Simulation summary

| formula | space group | case | functional | density of states within about 0.2 eV of the Fermi level [states/eV per atom] |
|---|---|---|---|---|
| Ca2Au4ZnGaIn2 | C222 | on the lattice of Ba2Au4ZnGaIn2 | PBEsol | 0.505 |